| Compound | Symmetry | System | Theory | Remark | Result |
|---|---|---|---|---|---|
| HfZrO$_{4}$ | Pc | Mn$_{Hf}$ defect, polar orthorhombic phase, Hf and Zr in alternate (001) planes, charge -2, spin 5/2, about C1 symmetry, nucleus: O with 1 Zr at 2.04 Å, 1 Hf at 2.06 Å and 1 Mn at 2.09 Å, 2.09 Å from the atom with the most spin | HSE06 | - | isotropic ¹⁷O hyperfine coupling a -6.38 MHz; axial ¹⁷O hyperfine coupling b (A∥ = a + 2b) -0.88 MHz; quadrupole coupling eQVzz/h of ¹⁷O 1.31 MHz; field-gradient asymmetry η 0.65; net spin on the atom (in its Voronoi cell) 0.048 electrons; net s spin on the atom (in its PAW sphere) 0.003 electrons |
| Si$_{4}$O$_{5}$N$_{2}$ with an amorphous structure | - | reaction Si-N + H2 → Si-H + H-N of one molecule with one Si-N bond, mean over 3 typical bonds | r²SCAN+rVV10 | this method missed its lab check on reaction energies; a learned potential made the glass; at some sites the attacked bond doesn't fully break | reaction energy (from the free gas and the empty glass, negative if favourable) 1.42 eV |
| the reaction Ru(chd)(CO)3* → Ru(CO)3* + chd* on Al-terminated RuAl(100) precovered with 1.2 chd per nm² | - | 1.61 nm² cell, chd: 1,3-cyclohexadiene | optB88-vdW//rev-vdW-DF2 | the same calculation in rev-vdW-DF2 missed its lab check on clean surfaces' barriers; a lower path may have been missed; any barrier to entering the layer is left out; DFT didn't follow the whole path | energy of the transition state relative to the gas-phase reactant -1.02 eV |
| C-type Y$_{2}$O$_{3}$ | - | O$_{i}$-Ge$_{Y}$ pair, charge 0, spin 1/2, on the Y site with 6 O at a mean 2.28 Å, about C1 symmetry, nucleus: O with 4 Y at 2.24 to 2.38 Å and 1 O at 2.56 Å, 2.56 Å from the atom with the most spin | r²SCAN on HSE06 geometries | this charge is never the stable one; in a test radical the isotropic part was over 25% off the all-electron value | isotropic ¹⁷O hyperfine coupling a -15.8 MHz; axial ¹⁷O hyperfine coupling b (A∥ = a + 2b) -8.67 MHz |